Calculations on MnGeO₃ (C2/c) with r2SCAN+U yield a density ρ of 4.88 g/cm3 and a formation energy with respect to competing phases of -17 meV per atom. Experiment gives MnGeO3 (orthopyroxene, Pbca) a density of 4.777 g/cm³ (calculated from lattice constants, X-ray diffraction). With r2SCAN, we obtain for ScSnB2 (P3m1) a density ρ of 5.38 g/cm3, a formation energy with respect to competing phases of 138 meV per atom, a cohesive energy of 5.46 eV per atom and an electronic DOS g(EF) of 0.33 per eV per atom. With PBE, we obtain for ScY₂GdO₆ (P1̄) a density ρ of 5.45 g/cm3, a formation energy with respect to competing phases of 1 meV per atom and a cohesive energy of 7.04 eV per atom. With r2SCAN+U+rVV10, we obtain for V₃SeCl₇ (P3m1) a density ρ of 3.20 g/cm3 and a formation energy with respect to competing phases of 63 meV per atom. Calculations on TlLaCu2O4 (P4/mmm) with r2SCAN+rVV10 yield a density ρ of 7.78 g/cm3 and a cohesive energy of 4.91 eV per atom. With r2SCAN, we obtain for SrCaC₂O₆ (P1̄) a density ρ of 3.21 g/cm3, a formation energy with respect to competing phases of 12 meV per atom and a cohesive energy of 6.05 eV per atom. Calculations on CsIO₄ (I4₁/a) with r2SCAN+rVV10 yield a density ρ of 4.31 g/cm3, a formation energy with respect to competing phases of 118 meV per atom and a cohesive energy of 3.07 eV per atom. Experiment gives CsIO4 (Pnma) a density of 4.259 g/cm³ (288 K). With PBE, we obtain for Rh₄ZrLu₃ (Im3̄m) a density ρ of 11.40 g/cm3, a cohesive energy of 6.08 eV per atom and an electronic DOS g(EF) of 0.71 per eV per atom. Calculations on NiMnH₂F₆ (P2₁/c) with r2SCAN+U yield a density ρ of 3.32 g/cm3 and a formation energy with respect to competing phases of 60 meV per atom. With r2SCAN, we obtain for EuRh4As3 (P4/mmm) a density ρ of 9.31 g/cm3, a formation energy with respect to competing phases of 6 meV per atom, a cohesive energy of 4.84 eV per atom and an electronic DOS g(EF) of 0.44 per eV per atom. Calculations on AlNi₂Si (P2₁) with r2SCAN yield a density ρ of 6.25 g/cm3, a formation energy with respect to competing phases of 4 meV per atom, a cohesive energy of 4.96 eV per atom and an electronic DOS g(EF) of 0.36 per eV per atom. With r2SCAN+U+rVV10, we obtain for MnK₂F₅ (C2/c) a density ρ of 2.98 g/cm3 and a formation energy with respect to competing phases of -10 meV per atom. In experiments on MnK2F5 (phase not stated), the density is 2.985 g/cm³ (298 K). With r2SCAN+rVV10, we obtain for InSc₂Cl₄F₃ (P2/m) a density ρ of 2.91 g/cm3, a formation energy with respect to competing phases of 20 meV per atom and a cohesive energy of 4.80 eV per atom. Calculations on AgCs₃Cl₄ (I4̄3m) with r2SCAN yield a density ρ of 3.92 g/cm3, a formation energy with respect to competing phases of 50 meV per atom and a cohesive energy of 3.08 eV per atom. Calculations on TaC (P6₃/mmc) with r2SCAN yield a density ρ of 14.26 g/cm3, a cohesive energy of 8.45 eV per atom and an electronic DOS g(EF) of 0.24 per eV per atom. Experimentally, TaC (NaCl type, Fm-3m) has a density of 14.5 g/cm³ (X-ray density) and a cohesive energy of 8.46 eV per atom. With r2SCAN, we obtain for LuVO4 (P4/nbm) a density ρ of 7.17 g/cm3, a formation energy with respect to competing phases of 75 meV per atom and a cohesive energy of 6.57 eV per atom. As measured, LuVO4 (zircon-type, I41/amd) has a density of 6.266 g/cm³ (single crystal, 296 K, X-ray density, single-crystal X-ray diffraction). Calculations on NiDy₂BaO₅ (Immm) with r2SCAN+U yield a density ρ of 8.13 g/cm3 and a formation energy with respect to competing phases of 6 meV per atom. Calculations on PaAcO₄ (C2/c) (spin-unpolarized) with r2SCAN yield a density ρ of 9.42 g/cm3 and a cohesive energy of 7.44 eV per atom. With r2SCAN, we obtain for Li2AgSb (F-43m) a density ρ of 5.59 g/cm3, a formation energy with respect to competing phases of -6 meV per atom and a cohesive energy of 2.65 eV per atom. With r2SCAN+rVV10, we obtain for Sr2Lu2S5 (C2/m) a density ρ of 5.14 g/cm3 and a cohesive energy of 5.52 eV per atom. Calculations on Na₂TeO₄ (C2/c) with PBE yield a density ρ of 4.02 g/cm3, a formation energy with respect to competing phases of 30 meV per atom and a cohesive energy of 3.81 eV per atom. Experimentally, Na2TeO4 (orthorhombic, Pbcn) has a density of 4.28 g/cm³ (measured density). Calculations on CoK₃O₄ (I4̄2m) with r2SCAN yield a density ρ of 2.77 g/cm3 and a cohesive energy of 3.68 eV per atom. Calculations on Ag₃K₃P₂ (R3̄m) with r2SCAN yield a density ρ of 3.95 g/cm3, a formation energy with respect to competing phases of -42 meV per atom and a cohesive energy of 2.65 eV per atom. With r2SCAN, we obtain for Nb₃P₇ (Cm) a density ρ of 5.12 g/cm3, a formation energy with respect to competing phases of 10 meV per atom, a cohesive energy of 4.98 eV per atom and an electronic DOS g(EF) of 0.11 per eV per atom. With PBE, we obtain for Na₄K (I4/mmm) a density ρ of 0.94 g/cm3, a cohesive energy of 0.99 eV per atom and an electronic DOS g(EF) of 0.55 per eV per atom. Calculations on CuRb₂Sb (Cmcm) with r2SCAN+rVV10 yield a density ρ of 4.20 g/cm3, a formation energy with respect to competing phases of 37 meV per atom and a cohesive energy of 2.52 eV per atom. With r2SCAN+U, we obtain for monoclinic MnCoLa₂O₆ a density ρ of 6.84 g/cm3. With r2SCAN+rVV10, we obtain for LaNaTe₄ (P4/nbm) a density ρ of 5.76 g/cm3, a formation energy with respect to competing phases of 16 meV per atom and a cohesive energy of 3.67 eV per atom. Calculations on In₅RhDy (P4/mmm) with r2SCAN yield a density ρ of 8.76 g/cm3, a formation energy with respect to competing phases of -24 meV per atom and an electronic DOS g(EF) of 0.33 per eV per atom. With r2SCAN+rVV10, we obtain for Ag₃RbTe₂ (C2/m) a density ρ of 6.55 g/cm3, a formation energy with respect to competing phases of -19 meV per atom and a cohesive energy of 3.01 eV per atom. With rev-vdW-DF2, we obtain for GeIBr₂ (C2/m) a density ρ of 3.93 g/cm3 and a formation energy with respect to competing phases of 52 meV per atom. Calculations on MoCs₂O₄ (Cmcm) with PBE yield a density ρ of 3.90 g/cm3, a formation energy with respect to competing phases of 7 meV per atom and a cohesive energy of 5.03 eV per atom. Experimentally, MoCs2O4 (orthorhombic, Pnma) has a density of 4.38 g/cm³ (298 K).